Computed values

* In₂SeS in R3m, no. 160, uniaxially strained by +1.5% along [0001]: PET-OMat-S+D3(BJ) (machine-learned potential) mean atomic volume 28.1 Å^3/atom
* hafnium(IV) selenide in P2₁/c, no. 14, +1% equibiaxial strain in (100): PBE maximum distance from Hf to its first-shell neighbors 2.846 angstrom, (100) out-of-plane strain -0.623 %
* In₂Ni₃Sn₂ in C2/m, no. 12: AM05 formation energy per atom 0.08 eV per atom
* In₄AlP₅ in R3m, no. 160: LDA formation energy per atom -0.27 eV per atom